First-principles data

Sr3AlV2O9 in P-3m1
functional: hybrid DFT (HSE06)
calculated least direct gap: 1.31 eV

RbIrPoO6 in P312
functional: hybrid DFT (HSE06)
calculated least direct gap: 0.91 eV

RhClF8 in P-1
functional: r2SCAN+rVV10
calculated least direct gap: 0.42 eV

Ra3USe7 in Imm2
functional: hybrid DFT (HSE06)
calculated least direct gap: 1.95 eV

RbPd(SO4)2 in P-1
functional: hybrid DFT (HSE06)
calculated least direct gap: 1.22 eV

AgAlCl5 in C2/c
functional: hybrid DFT (HSE06)
calculated least direct gap: 1.46 eV

C8H12CuN6O8 in P21/c
functional: hybrid DFT (HSE06)
calculated least direct gap: 4.37 eV

Ba2Zn2As2O in P63/mmc
functional: hybrid DFT (HSE06)
calculated least direct gap: 1.21 eV
calculated band gap with spin-orbit coupling: 1.12 eV

CsKPdTe2 in Imm2
functional: r2SCAN+rVV10
calculated least direct gap: 1.48 eV
calculated band gap with spin-orbit coupling: 0.72 eV

KSmHP3O10 in P-1
functional: hybrid DFT (HSE06)
remark: 4f levels left out
calculated least direct gap: 7.49 eV

Pb2Cu2Cl7 in C2/m
functional: hybrid DFT (HSE06)
calculated least direct gap: 1.07 eV
calculated band gap with spin-orbit coupling: 1.02 eV

LiNbO3-type ZnSnO3
functional: hybrid DFT (HSE06)
calculated least direct gap: 3.15 eV
calculated band gap with spin-orbit coupling: 3.14 eV
calculated least direct gap with spin-orbit coupling: 3.14 eV
lab value: band gap = 3.4 eV

C3H7NO2 in Pna21
functional: hybrid DFT (HSE06)
calculated least direct gap: 6.95 eV
calculated band gap with spin-orbit coupling: 6.93 eV

C16H13BrO2 in P21
functional: hybrid DFT (HSE06)
calculated least direct gap: 3.46 eV
calculated band gap with spin-orbit coupling: 3.36 eV

RbNaZnTe2 in C2/c
functional: hybrid DFT (HSE06)
calculated least direct gap: 2.72 eV
calculated band gap with spin-orbit coupling: 2.49 eV
calculated least direct gap with spin-orbit coupling: 2.49 eV

RaLaEuZnO5 in Fmmm
functional: hybrid DFT (HSE06)
calculated least direct gap: 2.33 eV